Computed values

Formula & Space group & Case & Method & Remark & Result \\
\hline
Si & - & Ni$_{i}$-S$_{Si}$ & HSE & - & binding energy (positive if they attract) (S_Si(+2) + Ni_i(0) → S_Si–Ni_i(+2)) 0.14 eV; binding energy (positive if they attract) (S_Si(+1) + Ni_i(0) → S_Si–Ni_i(+1)) 0.19 eV; binding energy (positive if they attract) (S_Si(0) + Ni_i(0) → S_Si–Ni_i(0)) 0.56 eV \\
monoclinic O$_2$Zr & - & Ta$_{Zr}$-Sr$_{Zr}$ & HSE & the host may rearrange around Sr_Zr–Ta_Zr(+1); the host may rearrange around Sr_Zr(0) & binding energy (positive if they attract) (Sr_Zr(0) + Ta_Zr(+1) → Sr_Zr–Ta_Zr(+1)) 0.08 eV \\
zinc-blende GaAs & F-43m & B on Ga's site next to Mg on Ga's site & r²SCAN & - & binding energy (positive if they attract) (B_Ga(0) + Mg_Ga(-1) → B_Ga–Mg_Ga(-1)) 0.06 eV \\
low quartz (O$_2$Si) & - & V$_{O}$-Hf$_{Si}$ & PBE0 & - & binding energy (positive if they attract) (Hf_Si(0) + v_O(0) → Hf_Si–v_O(0)) 0.06 eV; binding energy (positive if they attract) (Hf_Si(0) + v_O(-1) → Hf_Si–v_O(-1)) 0.74 eV \\
zinc blende GeSi & - & O$_{i}$-V$_{Si}$, long-range-ordered alloy & HSE & v_Si–O_i(0) can rearrange into a lower defect & binding energy (positive if they attract) (Fermi level at the valence band's top) 1.07 eV; binding energy (positive if they attract) (between neutral defects) 1.20 eV \\
HfO$_4$Zr & Pc & Ga$_{Hf}$-Al$_{Zr}$, long-range-ordered alloy & r²SCAN & the host may rearrange around Al_Zr–Ga_Hf(+1); the host may rearrange around Ga_Hf(+1) & binding energy (positive if they attract) (Al_Zr(0) + Ga_Hf(+1) → Al_Zr–Ga_Hf(+1)) 0.90 eV \\
o-HfO$_2$ & Pca2$_1$ & La$_{Hf}$-F$_{O}$ & r²SCAN & - & binding energy (positive if they attract) (F_O(+1) + La_Hf(0) → F_O–La_Hf(+1)) 0.22 eV; binding energy (positive if they attract) (F_O(+1) + La_Hf(-1) → F_O–La_Hf(0)) 0.37 eV; binding energy (positive if they attract) (F_O(-1) + La_Hf(-1) → F_O–La_Hf(-2)) 0.40 eV \\
CuAu-I ordered InGaAs2 & P-4m2 & C on As's site next to Te on As's site, an ordered alloy & HSE & - & binding energy (positive if they attract) (C_As(-1) + Te_As(+1) → C_As–Te_As(0)) 0.38 eV \\
GaN & - & N$_{i}$-S$_{N}$ & HSE & - & binding energy (positive if they attract) (Fermi level at mid-gap) -0.73 eV; binding energy (positive if they attract) (Fermi level at the conduction band's bottom) 0.67 eV; binding energy (positive if they attract) (between neutral defects) 1.27 eV \\
Si2N2O & Cmc21 & O on N's site next to O on N's site & PBE0 & the host may rearrange around O_N–O_N(0) & binding energy (positive if they attract) (O_N(-1) + O_N(+1) → O_N–O_N(0)) 1.98 eV \\
tetragonal GeO$_2$ & - & N$_{O}$-Ga$_{Ge}$ & HSE & Ga_Ge–N_O(+4) may not be converged; the host may rearrange around N_O(+4) & binding energy (positive if they attract) (Ga_Ge(0) + N_O(+4) → Ga_Ge–N_O(+4)) 3.39 eV \\
beta-Si3N4 & P63/m & vacancy of N next to interstitial H & r²SCAN & the host may rearrange around v_N–H_i(0) & binding energy (positive if they attract) (v_N(-1) + H_i(+1) → v_N–H_i(0)) 2.88 eV \\
CaF$_2$ & Fm$\bar{3}$m & F$_{i}$-La$_{Ca}$ & r²SCAN & the host may rearrange around La_Ca–F_i(-2); the host may rearrange around La_Ca(-1) & binding energy (positive if they attract) (La_Ca(-1) + F_i(-1) → La_Ca–F_i(-2)) -0.12 eV \\
alpha-Al$_2$O$_3$ & R$\bar{3}$c & Ti$_{Al}$-Mg$_{Al}$ & HSE & - & binding energy (positive if they attract) (Fermi level at the valence band's top) -0.08 eV; binding energy (positive if they attract) (Fermi level at mid-gap) 0.57 eV; binding energy (positive if they attract) (Fermi level at the conduction band's bottom) -0.46 eV; binding energy (positive if they attract) (between neutral defects) 3.95 eV \\
CdTe & - & P$_{Te}$-Na$_{Cd}$ & r²SCAN & - & binding energy (positive if they attract) (Na_Cd(-1) + P_Te(-1) → Na_Cd–P_Te(-2)) -0.66 eV \\
cubic Sc2O3 & Ia-3 & vacancy of Sc next to interstitial H & HSE & the host may rearrange around v_Sc–H_i(+2); the host may rearrange around v_Sc(+1) & binding energy (positive if they attract) (v_Sc(+1) + H_i(+1) → v_Sc–H_i(+2)) 0.87 eV \\
4H-CSi & - & N$_{i}$-F$_{C}$ & HSE & F_C–N_i can rearrange into a lower defect; N_i can rearrange into a lower defect & binding energy (positive if they attract) (Fermi level at mid-gap) 4.04 eV; binding energy (positive if they attract) (Fermi level at the conduction band's bottom) 2.55 eV; binding energy (positive if they attract) (between neutral defects) 3.76 eV \\
cubic Y2O3 & Ia-3 & N on O's site next to Si on Y's site & PBE0 & - & binding energy (positive if they attract) (N_O(+3) + Si_Y(+1) → N_O–Si_Y(+4)) 1.73 eV; binding energy (positive if they attract) (N_O(+2) + Si_Y(+1) → N_O–Si_Y(+3)) 1.28 eV; binding energy (positive if they attract) (N_O(+1) + Si_Y(+1) → N_O–Si_Y(+2)) 1.39 eV; binding energy (positive if they attract) (N_O(0) + Si_Y(+1) → N_O–Si_Y(+1)) 0.84 eV; binding energy (positive if they attract) (N_O(-1) + Si_Y(+1) → N_O–Si_Y(0)) 0.95 eV; binding energy (positive if they attract) (N_O(-1) + Si_Y(-1) → N_O–Si_Y(-2)) 0.53 eV \\
rutile (O$_2$Ti) & - & H$_{i}$-V$_{Ti}$ & HSE & sensitive to the host's soft mode; the host may rearrange around v_Ti–H_i(+1); the host may rearrange around v_Ti(0) & binding energy (positive if they attract) (v_Ti(0) + H_i(+1) → v_Ti–H_i(+1)) 0.39 eV \\
h-BN & - & Mg$_{B}$-Mg$_{B}$ & r²SCAN & the host may rearrange around Mg_B–Mg_B(+1); Mg_B–Mg_B can rearrange into a lower defect & binding energy (positive if they attract) (Mg_B(0) + Mg_B(+1) → Mg_B–Mg_B(+1)) 2.43 eV \\
OZn & - & Sn$_{Zn}$-Mg$_{Zn}$ & r²SCAN & - & binding energy (positive if they attract) (Mg_Zn(0) + Sn_Zn(+2) → Mg_Zn–Sn_Zn(+2)) -0.01 eV; binding energy (positive if they attract) (Mg_Zn(0) + Sn_Zn(+1) → Mg_Zn–Sn_Zn(+1)) -0.03 eV \\
cubic In$_2$O$_3$ & - & F$_{i}$-Ge$_{In}$ & HSE & Ge_In–F_i can rearrange into a lower defect; F_i(+1) can rearrange into a lower defect; F_i can rearrange into a lower defect & binding energy (positive if they attract) (Fermi level at the host's own trapped hole's level) 0.20 eV \\
AlN & - & Y$_{Al}$-Ga$_{Al}$ & HSE & - & binding energy (positive if they attract) (Ga_Al(0) + Y_Al(+1) → Ga_Al–Y_Al(+1)) 0.01 eV; binding energy (positive if they attract) (Ga_Al(0) + Y_Al(0) → Ga_Al–Y_Al(0)) -0.01 eV \\
monoclinic Ga$_2$O$_3$ & - & Zr$_{Ga}$-S$_{O}$ & HSE & - & binding energy (positive if they attract) (S_O(+2) + Zr_Ga(+1) → S_O–Zr_Ga(+3)) -1.08 eV; binding energy (positive if they attract) (S_O(0) + Zr_Ga(+1) → S_O–Zr_Ga(+1)) -0.56 eV \\